CdXe₂Br₂ [P-3m1, no. 164], gap: HSE06 by the Bethe-Salpeter equation (on r²SCAN's bands) => binding energy of the lowest singlet exciton by the Bethe-Salpeter equation 0.864 eV, height of the first bright exciton above the lowest singlet 349 meV, total oscillator strength of the first bright exciton 2.54 per nm³, height of the lowest singlet exciton above the lowest triplet 212.3 meV
sulvanite-type copper tantalum selenide by the Bethe-Salpeter equation (on r²SCAN's bands) => binding energy of the lowest singlet exciton by the Bethe-Salpeter equation 0.382 eV, height of the lowest singlet exciton above the lowest triplet 164.8 meV
double perovskite Ba₂YSbO₆ [Fm-3m, no. 225], gap: HSE06 by the Bethe-Salpeter equation (on r²SCAN's bands) => binding energy of the lowest singlet exciton by the Bethe-Salpeter equation 0.556 eV, separation of the lowest singlet from the first that isn't dark 490 meV, height of the lowest singlet exciton above the lowest triplet 230.6 meV
LiPbOBr [Pnma, no. 62], gap: HSE06 by the Bethe-Salpeter equation (on r²SCAN's bands) => binding energy of the lowest singlet exciton by the Bethe-Salpeter equation 0.424 eV, height of the first bright exciton above the lowest singlet 0.000 meV, total oscillator strength of the first bright exciton 0.52 per nm³, best-polarised oscillator strength of the first bright exciton 1.6 per nm³, height of the lowest singlet exciton above the lowest triplet 276.1 meV
MgCd₂WO₆ [R3, no. 146] by the Bethe-Salpeter equation (on r²SCAN's bands) => binding energy of the lowest singlet exciton by the Bethe-Salpeter equation 0.916 eV, height of the first bright exciton above the lowest singlet 232 meV, separation of the lowest singlet from the first that isn't dark 0.000 meV, total oscillator strength of the first bright exciton 0.88 per nm³, best-polarised oscillator strength of the first bright exciton 1.3 per nm³, height of the lowest singlet exciton above the lowest triplet 250.9 meV
Sr₃BiO₃I₃ [P2₁/m, no. 11], gap: HSE06 by the Bethe-Salpeter equation (on r²SCAN's bands) => binding energy of the lowest singlet exciton by the Bethe-Salpeter equation 0.891 eV, height of the first bright exciton above the lowest singlet 6 meV, total oscillator strength of the first bright exciton 1.12 per nm³, best-polarised oscillator strength of the first bright exciton 3.4 per nm³, height of the lowest singlet exciton above the lowest triplet 548.2 meV
magnesium pyrosulfate [P2₁, no. 4] by the Bethe-Salpeter equation (on r²SCAN's bands) => binding energy of the lowest singlet exciton by the Bethe-Salpeter equation 2.267 eV, separation of the lowest singlet from the first that isn't dark 412 meV, height of the lowest singlet exciton above the lowest triplet 300.8 meV
Ba₂(SeO₃)(SeO₄) [P2₁/c, no. 14] by the Bethe-Salpeter equation (on r²SCAN's bands) => binding energy of the lowest singlet exciton by the Bethe-Salpeter equation 1.065 eV, height of the first bright exciton above the lowest singlet 0.000 meV, separation of the lowest singlet from the first that isn't dark 0.000 meV, total oscillator strength of the first bright exciton 0.14 per nm³, best-polarised oscillator strength of the first bright exciton 0.4 per nm³, height of the lowest singlet exciton above the lowest triplet 816.3 meV